DFT-HSE06 run on In2P2S6 (space group Pc) finished: theoretical band gap = 1.3 eV